GGA-PBEsol predicts that InLi3 in I4/mmm (at 6 GPa) has a DOS within ~0.2 eV of EF of 0.351 states/eV per atom and a Fermi velocity averaged over the Fermi surface of 9.089 10⁵ m/s.

HSE06@PBE predicts that ordered Ge0.75Si0.25O2 in C2 (+3% uniaxial strain along [100]) has a calculated Eg^dir of 5.459 eV.

HSE06 predicts that rhombohedral bismuth ferrite (-1.5% biaxial strain in the (0001) plane) has a calculated bandgap of 3.35 eV.

LDA gives Janus SnSSe in P3m1 a calculated Eg^dir of 1.099 eV.

r²SCAN predicts that Al4Ni3Pd in P4/mmm has a formation energy per atom of -0.74 eV/atom.

GLLB-SC gives ordered In0.25Sc0.5Al0.25N in P-4m2 (-2.25% uniaxial strain along [100]) a calculated bandgap of 3.05 eV.

GGA-PBEsol gives CoRh in P3m1 (+2.4% biaxial strain in the (0001) plane) a mean atomic volume of 12.5 Å³/atom.

r²SCAN predicts that MoP2 (molybdenum diphosphide) in C2/m has a DOS within ~0.2 eV of EF of 0.222 states/eV per atom.